First-principles data

Si vacancy with added 3 H near the interface of SiO2 on Si(001) (model 3), 3.4 Å into the Si from interface 1 | r2SCAN (remark: one site in one model; includes a wider rearrangement of the stack; not checked against measurements) | binding energy (positive if bound) relative to 3 separate atoms of interstitial H 8.3 Å into the Si (Fermi level at the CBM of Si) 6.11 eV